Crystal, Symmetry, Theory, Average DOS within approximately ±0.4 eV of the Fermi level [states/eV per atom]
ScAg4, I4/m, HSE06, 0.296